Computed values

Q: What does optB88-vdW//r2SCAN+rVV10 give for the reaction Mo(CO)6 → Mo(CO)5* + CO* at a full inhibitor layer of butanoic acid (bound by nPrCOOH → C4H7O2* + ½ H2; 5.6 per nm²) on bare TiN(100) surface (1.78 nm² surface unit cell) (remark: not checked against measurements; from a constrained structure, not a true saddle; its electronic state is in doubt)?
A: The transition-state energy relative to the separated reactants is 4.35 eV, the activation energy from the adsorbed state is 4.96 eV and the ETS(inhibited) − ETS(uninhibited), each at its best site is 5.16 eV.

Q: What does rev-vdW-DF2//r2SCAN+rVV10 give for HfI4 adsorbed on a full inhibitor layer of butanethiol (bound by BuSH → C4H9S* + ½ H2; 6.1 per nm²), less one molecule per cell, on bare W(110) surface (1.48 nm² surface unit cell) (remark: not checked against measurements; the reference layer relaxed to a lower form)?
A: The molecular adsorption energy (negative if bound) is -0.50 eV.